{"compound": "LaFeRuP2", "space_group": "I-4m2, tetragonal", "method": "DFT (r2SCAN)", "Ru 4d orbital occupancy per atom": 7.5, "occupied Ru 4d band center relative to the Fermi level [eV]": -3.39, "P 3p orbital occupancy per atom": 3.5, "occupied P 3p band center relative to the Fermi level [eV]": -4.60}
{"compound": "Mn5As", "space_group": "C2/m", "method": "DFT (r2SCAN)", "Mn 3d orbital occupancy per atom": 5.7, "occupied Mn 3d band center relative to the Fermi level [eV]": -3.10, "As 4s orbital occupancy per atom": 1.7, "occupied As 4s band center relative to the Fermi level [eV]": -12.27, "As 4p orbital occupancy per atom": 4.1, "occupied As 4p band center relative to the Fermi level [eV]": -4.81}
{"compound": "Ta4SeS", "space_group": "P4mm, tetragonal", "method": "r²SCAN+rVV10", "Ta 5d orbital occupancy per atom": 4.0, "occupied Ta 5d band center relative to the Fermi level [eV]": -2.78, "Se 4p orbital occupancy per atom": 4.4, "occupied Se 4p band center relative to the Fermi level [eV]": -5.21, "S 3p orbital occupancy per atom": 4.4, "occupied S 3p band center relative to the Fermi level [eV]": -5.79}
{"compound": "C10H12O8", "space_group": "P-1, triclinic", "method": "r²SCAN+rVV10", "C 2p orbital occupancy per atom": 2.4, "normalized first moment of the occupied C 2p projected density of states about the VBM [eV]": -4.69, "H 1s orbital occupancy per atom": 0.7, "normalized first moment of the occupied H 1s projected density of states about the VBM [eV]": -4.45, "O 2p orbital occupancy per atom": 4.4, "normalized first moment of the occupied O 2p projected density of states about the VBM [eV]": -3.14}
{"compound": "Rh5Pd", "space_group": "P4/mmm, tetragonal", "method": "DFT (r2SCAN)", "Rh 4d orbital occupancy per atom": 8.1, "occupied Rh 4d band center relative to the Fermi level [eV]": -3.06, "Pd 4d orbital occupancy per atom": 9.2, "occupied Pd 4d band center relative to the Fermi level [eV]": -3.18}
{"compound": "Mg3PdPt2In3", "space_group": "P-62m", "method": "DFT (r2SCAN)", "In 5p orbital occupancy per atom": 2.5, "occupied In 5p band center relative to the Fermi level [eV]": -3.27}
{"compound": "TbTl3", "space_group": "Pm-3m, cubic", "method": "DFT (r2SCAN)", "Tb 5d orbital occupancy per atom": 2.2, "occupied Tb 5d band center relative to the Fermi level [eV]": -2.12, "Tl 6s orbital occupancy per atom": 1.4, "occupied Tl 6s band center relative to the Fermi level [eV]": -6.30, "Tl 6p orbital occupancy per atom": 1.8, "occupied Tl 6p band center relative to the Fermi level [eV]": -2.87}
{"compound": "stibivanite-2M (VSb2O5)", "method": "r²SCAN+U", "O 2p orbital occupancy per atom": 4.9, "normalized first moment of the occupied O 2p projected density of states about the VBM [eV]": -4.03}
{"compound": "MgNi9In2", "space_group": "R-3m, rhombohedral", "method": "DFT (r2SCAN)", "Ni 3d orbital occupancy per atom": 8.9, "occupied Ni 3d band center relative to the Fermi level [eV]": -1.98, "In 5s orbital occupancy per atom": 1.2, "occupied In 5s band center relative to the Fermi level [eV]": -6.66, "In 5p orbital occupancy per atom": 2.4, "occupied In 5p band center relative to the Fermi level [eV]": -4.34}
{"compound": "C8H20Br4N2Pb", "space_group": "P2_1/c, monoclinic", "method": "r²SCAN+rVV10", "N 2p orbital occupancy per atom": 3.9, "normalized first moment of the occupied N 2p projected density of states about the VBM [eV]": -8.36, "H 1s orbital occupancy per atom": 0.6, "normalized first moment of the occupied H 1s projected density of states about the VBM [eV]": -5.82, "Pb 6s orbital occupancy per atom": 2.0, "normalized first moment of the occupied Pb 6s projected density of states about the VBM [eV]": -6.71}
{"compound": "Ba6AsTe2I3", "space_group": "C2/m, monoclinic", "method": "r²SCAN+rVV10", "Te 5s orbital occupancy per atom": 1.8, "occupied Te 5s band center relative to the Fermi level [eV]": -11.80, "Te 5p orbital occupancy per atom": 5.4, "occupied Te 5p band center relative to the Fermi level [eV]": -3.56, "I 5p orbital occupancy per atom": 5.7, "occupied I 5p band center relative to the Fermi level [eV]": -5.53}
{"compound": "Ra2UF8", "space_group": "C2/m, monoclinic", "method": "r²SCAN+U", "U 6d orbital occupancy per atom": 1.1, "normalized first moment of the occupied U 6d projected density of states about the VBM [eV]": -5.39, "U 5f orbital occupancy per atom": 2.6, "normalized first moment of the occupied U 5f projected density of states about the VBM [eV]": -1.07, "F 2p orbital occupancy per atom": 5.6, "normalized first moment of the occupied F 2p projected density of states about the VBM [eV]": -4.05}
{"compound": "SrC2-II", "space_group": "C2/c", "method": "DFT (r2SCAN)", "C 2p orbital occupancy per atom": 3.3, "normalized first moment of the occupied C 2p projected density of states about the VBM [eV]": -1.44}
{"compound": "In7GaBi2", "space_group": "C2/c, monoclinic", "method": "r²SCAN+rVV10", "In 5s orbital occupancy per atom": 1.3, "occupied In 5s band center relative to the Fermi level [eV]": -4.66, "In 5p orbital occupancy per atom": 1.7, "Ga 4s orbital occupancy per atom": 1.2, "occupied Ga 4s band center relative to the Fermi level [eV]": -6.09, "Ga 4p orbital occupancy per atom": 2.2}
{"compound": "PbBi2Nb2O9", "space_group": "I4/mmm, tetragonal", "method": "DFT (r2SCAN)", "Bi 6p orbital occupancy per atom": 1.3, "normalized first moment of the occupied Bi 6p projected density of states about the VBM [eV]": -4.23, "Nb 4d orbital occupancy per atom": 2.5, "normalized first moment of the occupied Nb 4d projected density of states about the VBM [eV]": -4.33, "O 2p orbital occupancy per atom": 4.9, "normalized first moment of the occupied O 2p projected density of states about the VBM [eV]": -2.93}
{"compound": "AgPdIrF6", "space_group": "P42nm", "method": "DFT (r2SCAN)", "F 2p orbital occupancy per atom": 5.6, "normalized first moment of the occupied F 2p projected density of states about the VBM [eV]": -5.43}
{"compound": "HfTi2TaN4", "space_group": "P2/m, monoclinic", "method": "DFT (r2SCAN)", "Hf 5d orbital occupancy per atom": 2.4, "occupied Hf 5d band center relative to the Fermi level [eV]": -5.14, "Ti 3d orbital occupancy per atom": 2.5, "occupied Ti 3d band center relative to the Fermi level [eV]": -3.82, "Ta 5d orbital occupancy per atom": 3.3, "occupied Ta 5d band center relative to the Fermi level [eV]": -4.72}
{"compound": "Ag3SnF7", "space_group": "Cm", "method": "DFT (r2SCAN)", "F 2p orbital occupancy per atom": 5.6, "normalized first moment of the occupied F 2p projected density of states about the VBM [eV]": -3.91}
{"compound": "RhZnGa", "space_group": "Pmmm", "method": "DFT (r2SCAN)", "Rh 4d orbital occupancy per atom": 8.6, "occupied Rh 4d band center relative to the Fermi level [eV]": -2.98, "Zn 3d orbital occupancy per atom": 10, "occupied Zn 3d band center relative to the Fermi level [eV]": -7.39, "Ga 4s orbital occupancy per atom": 1.2, "occupied Ga 4s band center relative to the Fermi level [eV]": -7.05}
{"compound": "SnGeF6", "space_group": "C2/c, monoclinic", "method": "DFT (r2SCAN)", "Sn 5s orbital occupancy per atom": 1.8, "normalized first moment of the occupied Sn 5s projected density of states about the VBM [eV]": -2.31, "Sn 5p orbital occupancy per atom": 0.7, "normalized first moment of the occupied Sn 5p projected density of states about the VBM [eV]": -3.73, "Ge 4s orbital occupancy per atom": 0.5, "normalized first moment of the occupied Ge 4s projected density of states about the VBM [eV]": -8.45}
{"compound": "Hf(SeO3)2", "space_group": "R3, rhombohedral", "method": "r²SCAN+rVV10", "Hf 5d orbital occupancy per atom": 1.7, "normalized first moment of the occupied Hf 5d projected density of states about the VBM [eV]": -3.92, "Se 4p orbital occupancy per atom": 2.1, "normalized first moment of the occupied Se 4p projected density of states about the VBM [eV]": -5.07, "O 2p orbital occupancy per atom": 4.9, "normalized first moment of the occupied O 2p projected density of states about the VBM [eV]": -2.87}
{"compound": "Ag2HgSnBr6", "space_group": "R3, rhombohedral", "method": "r²SCAN+rVV10", "Sn 5p orbital occupancy per atom": 1.5, "Br 4p orbital occupancy per atom": 5.5, "normalized first moment of the occupied Br 4p projected density of states about the VBM [eV]": -2.69}
{"compound": "C14H10N2Se", "space_group": "C2/c", "method": "r²SCAN+rVV10", "C 2p orbital occupancy per atom": 2.8, "normalized first moment of the occupied C 2p projected density of states about the VBM [eV]": -4.60, "H 1s orbital occupancy per atom": 0.7, "normalized first moment of the occupied H 1s projected density of states about the VBM [eV]": -5.68, "N 2p orbital occupancy per atom": 3.4, "normalized first moment of the occupied N 2p projected density of states about the VBM [eV]": -3.48}
{"compound": "Sr3Au2Al4", "space_group": "C2/m", "method": "DFT (r2SCAN)", "Au 5d orbital occupancy per atom": 9.6, "occupied Au 5d band center relative to the Fermi level [eV]": -5.27, "Al 3p orbital occupancy per atom": 2.7, "occupied Al 3p band center relative to the Fermi level [eV]": -2.13}
{"compound": "AgCdSb", "space_group": "F-43m, cubic", "method": "r²SCAN+rVV10", "Sb 5p orbital occupancy per atom": 4.1, "occupied Sb 5p band center relative to the Fermi level [eV]": -2.95}
{"compound": "Pd2InSn", "space_group": "Imma, orthorhombic", "method": "DFT (r2SCAN)", "Sn 5s orbital occupancy per atom": 1.4, "occupied Sn 5s band center relative to the Fermi level [eV]": -7.25, "Sn 5p orbital occupancy per atom": 2.5, "occupied Sn 5p band center relative to the Fermi level [eV]": -3.46}
{"compound": "C10H11NO2S", "space_group": "P-1, triclinic", "method": "r²SCAN+rVV10", "N 2p orbital occupancy per atom": 2.9, "normalized first moment of the occupied N 2p projected density of states about the VBM [eV]": -4.19, "S 3p orbital occupancy per atom": 3.9, "normalized first moment of the occupied S 3p projected density of states about the VBM [eV]": -2.55}
{"compound": "Cs8ZrMo6O24", "space_group": "C2/m", "method": "DFT (r2SCAN)", "Cs 5p orbital occupancy per atom": 5.9, "normalized first moment of the occupied Cs 5p projected density of states about the VBM [eV]": -5.80, "Zr 4d orbital occupancy per atom": 1.7, "normalized first moment of the occupied Zr 4d projected density of states about the VBM [eV]": -3.04, "Mo 4d orbital occupancy per atom": 3.5, "normalized first moment of the occupied Mo 4d projected density of states about the VBM [eV]": -3.15}
{"compound": "La5BiS4", "space_group": "I4/mmm, tetragonal", "method": "r²SCAN+rVV10", "La 5d orbital occupancy per atom": 2.1, "La 4f orbital occupancy per atom": 0.2, "occupied La 4f band center relative to the Fermi level [eV]": -2.22, "Bi 6s orbital occupancy per atom": 1.4, "occupied Bi 6s band center relative to the Fermi level [eV]": -10.96, "Bi 6p orbital occupancy per atom": 3.4}
{"compound": "Y2Hf4Al3N3", "space_group": "C2/c, monoclinic", "method": "DFT (r2SCAN)", "N 2p orbital occupancy per atom": 4.0, "occupied N 2p band center relative to the Fermi level [eV]": -5.17}
{"compound": "La2InAl3", "space_group": "Fmmm, orthorhombic", "method": "DFT (r2SCAN)", "La 5d orbital occupancy per atom": 2.1, "occupied La 5d band center relative to the Fermi level [eV]": -1.47, "La 4f orbital occupancy per atom": 0.1, "occupied La 4f band center relative to the Fermi level [eV]": -1.29, "In 5s orbital occupancy per atom": 1.0, "occupied In 5s band center relative to the Fermi level [eV]": -6.04}
{"compound": "Ba2EuO4", "space_group": "I4/mmm", "method": "DFT (r2SCAN)", "Ba 5p orbital occupancy per atom": 5.9, "occupied Ba 5p band center relative to the Fermi level [eV]": -11.39, "Eu 5d orbital occupancy per atom": 1.5, "occupied Eu 5d band center relative to the Fermi level [eV]": -2.66, "Eu 4f orbital occupancy per atom": 6.2, "occupied Eu 4f band center relative to the Fermi level [eV]": -1.08}